Calculated properties

XeF2 adsorbate on a bare β-Si3N4(0001) slab, coverage 0.67 per nm², reacted: split into Xe (on Si) and 2 × F (on Si), 2 Xe-F bonds opened by ωB97M-V//r²SCAN+rVV10 (remark: not checked against measurements; the surface is metastable, as it has a lower form) -> ΔE_ads, reactive, from the gas phase (exothermic < 0) -7.55 eV
SiH(NMe2)3 adsorbed on bare GaN(10-10), coverage 1.01 per nm², reacted: split into SiC4H13N2 (on Ga and N) and C2H6N (on Ga), 1 Si-N bond opened by HSE06-D3//r²SCAN+rVV10 (remark: not checked against measurements; other products may be lower) -> ΔE_ads, reactive, from the gas phase (exothermic < 0) -3.67 eV
GeH4/wz-ZnO(10-10) (clean), coverage 0.75 per nm², reacted: split into GeH3 (on O) and H (on Zn), 1 Ge-H bond opened by HSE06-D3//r²SCAN+rVV10 (remark: not checked against measurements; other products may be lower) -> ΔE_ads, reactive, from the gas phase (exothermic < 0) -0.98 eV